Calculated properties

At the r2SCAN meta-GGA level, V_O defect in the interface region of a-HfO2 on a-In2O3 (6.5 Å into the amorphous In2O3 from interface 1, at a site bonded to 4 In) (remark: one site in one model; shallow levels aren't counted; a lower structure may be missing) shows an only stable charge state within the gap of amorphous In2O3 of 2 e.